| formula | symmetry | method | calculated maximum bandgap in the neighbourhood of the Fermi energy [eV] | calculated energy gap between occupied and unoccupied states [eV] |
|---|---|---|---|---|
| PbCd₃Se₂Te₂ | Pm | HSE06 | 1.655 | 1.655 |